Computed values

HfSBr in R3m
functional: r²SCAN+rVV10
width of the transparency window above the lowest plasmon: 1.03 eV
width of the hyperbolic energy window: 0.33 eV
chroma √(a*² + b*²): 5
L*: 59
a* (+ red, − green): -3
CIELAB b*: -4

KTa3S6 in P-62m
functional: DFT-r2SCAN
width of the transparency window above the lowest plasmon: 1.35 eV
width of the hyperbolic energy window: 0.74 eV
chroma √(a*² + b*²): 9
L*: 54.1
a* (+ red, − green): 2
CIELAB b*: -9